Computed values

crystal	space group	case	method	remark	areal ballistic conductance for transport normal to the (111) plane [×10¹⁵ S/m²]	mean ballistic G/A, averaged over all planes [×10¹⁵ S/m²]
ReCoB	Pnma	-	r2SCAN meta-GGA	not checked against measurements; the lattice has imaginary phonons at 295 K in one or more functionals	0.651	0.554
HfAu3	Pmmn	in the setting with a < b	LAK	not checked against measurements	0.517	0.534